Computed values

According to HISS + transition-state theory with a kT/h prefactor, a Ga dangling bond (back-bonds to two As and one O) near Al2O3 on In0.5Ga0.5As(001) with a cation-terminated surface (0.5 Å into the In0.5Ga0.5As from interface 2, the lower cation-terminated (001) face of In0.5Ga0.5As against Al2O3, total charge 0, reaction: Ga-H + H2O → Ga-OH + H2) (remark: one path at one site in one model; an end point may not be fully relaxed; more than one step, with one saddle converged; not checked against measurements) has a log10 of the forward rate constant (s⁻¹) from the ZPE-corrected barrier at 125 °C of 2.1 and a log10 of the forward rate constant (s⁻¹) from the ZPE-corrected barrier at 400 °C of 6.8. At the DFT (r2SCAN) level, monoclinic (P21/c) HfO2 with Fe on 18.8% of the cation sites and compensating vacancies on 4.69% of the O sites (stress-free, one quasi-random Hf26Fe6O61 cell) (remark: not checked against measurements; an electronic state is unsure) shows a tr(ε∞)/3 of 4.78.